Computed values

DFT (PBE) gives Ta2WN3 in P-6 a cell parameter a of 5.198 Å, a unit cell dimension c of 2.918 Å, a crystallographic density D_x of 14.29 g/cm³, a mean nearest-neighbour distance of 2.082 Å, a smallest first-neighbour distance of nitrogen of 2.040 Å and a maximum first-shell N–neighbour separation r_max of 2.174 Å.

PET-OMat-S+D3(BJ) (machine-learned potential) gives CuPt-ordered In₀.₅Al₀.₅P (+2.25% [112̄0] uniaxial strain) a volume of 23 Å³ per atom.

HSE06@PBE gives cubic CsO₄Cl (+1% axial strain along [110] at fixed cross-section) a calculated lowest direct bandgap of 7.189 eV.

revPBE+D3(BJ) predicts that chalcopyrite CuAlS2 in I-42d (+1% uniaxial strain along [100]) has a calculated E_g of 1.6 eV. In the lab, unstrained CuAlS2 (I-42d) shows a band gap of 3.4 eV.